gaseous ZnEt(NiPr2), name: (diisopropylamido)(ethyl)zinc | ωB97M-V without VV10//ωB97X-D3(BJ) (remark: not checked against measurements) | rotationally averaged electronic polarisability in the static limit: 20.1 Å^3
gaseous H2CS, name: thioformaldehyde | ωB97M-V without VV10//ωB97X-D3(BJ) (remark: not checked against measurements) | rotationally averaged electronic polarisability in the static limit: 5.17 Å^3
gaseous NiHF, name: fluorohydridonickel | ωB97M-V without VV10//ωB97X-D3(BJ) (remark: not checked against measurements) | rotationally averaged electronic polarisability in the static limit: 4.09 Å^3
gaseous GaFCl2, name: dichlorofluorogallium | ωB97M-V without VV10//ωB97X-D3(BJ) (remark: not checked against measurements) | rotationally averaged electronic polarisability in the static limit: 7.93 Å^3
gaseous ScH3, name: scandium trihydride | ωB97M-V without VV10//ωB97X-D3(BJ) (remark: not checked against measurements) | rotationally averaged electronic polarisability in the static limit: 6.77 Å^3
gaseous InMe2Et, name: ethyldimethylindium | ωB97M-V without VV10//ωB97X-D3(BJ) (remark: not checked against measurements) | rotationally averaged electronic polarisability in the static limit: 13.4 Å^3
gaseous Si(vinyl)Cl2, name: dichloro(vinyl)silicon | ωB97M-V without VV10//ωB97X-D3(BJ) (remark: not checked against measurements) | rotationally averaged electronic polarisability in the static limit: 12.3 Å^3
gaseous Al(allyl)Me2, name: (allyl)dimethylaluminium | ωB97M-V without VV10//ωB97X-D3(BJ) (remark: not checked against measurements) | rotationally averaged electronic polarisability in the static limit: 13.5 Å^3